Computed values

compound & space group & case & functional & remark & static k value \\
\hline
Sr4SSe3 & Cmmm & - & DFT-PBEsol & - & 11.6 \\
Rb2K3AgO2Te & Pmm2 & +2% biaxial strain in the (100) plane & DFT-PBEsol & - & 8.4 \\
CdBeSSe & P3m1 & - & DFT (r2SCAN) & - & 8.6 \\
ZnCd3Te4 & Pmm2 & - & DFT-PBEsol & doubtful & 11.9 \\
rhombohedral CdLa$_{2}$SiO$_{6}$ & R-3, #148 & - & DFT (r2SCAN) & - & 25.6 \\
Ba6ZrSe2S6 & Fm-3m & - & DFT (r2SCAN) & - & 13.8 \\
tetragonal LaSbO$_{4}$ & I4$_{1}$/a, #88 & - & DFT (r2SCAN) & - & 18.1 \\
trigonal KNaTiF$_{6}$ & P312, #149 & (10-10) plane strained biaxially by +2% & DFT (r2SCAN) & - & 5.5 \\
orthorhombic SrAl$_{2}$Te$_{4}$ & Cccm, #66 & - & DFT-PBEsol & - & 11.6 \\
triclinic Cd$_{2}$Mg$_{3}$ZnS$_{2}$Se$_{4}$ & P1, #1 & - & DFT-PBEsol & - & 8.5 \\
triclinic BaPb$_{3}$Ga$_{4}$O$_{10}$ & P1, #1 & - & DFT (r2SCAN) & - & 28.1 \\
rhombohedral NaIO$_{3}$ & R3c, #161 & - & DFT-PBEsol & - & 8.7 \\